Calculated properties

monoclinic HfO2 (P2_1/c, No. 14), nearest-neighbor W(Hf)–La(Hf) pair, charge 0, spin 1/2, about C1 symmetry, nucleus: Hf with 7 O at 2.04 to 2.22 Å, 3.38 Å from the atom with the most spin; HSE06 (remark: hardly checked against measurements for such a metal; the isotropic part lacks core polarization); principal ¹⁷⁷Hf hyperfine value (smallest in size): 23.9 MHz; principal ¹⁷⁷Hf hyperfine value (middle in size): 24.6 MHz; principal ¹⁷⁷Hf hyperfine value (largest in size): 26.7 MHz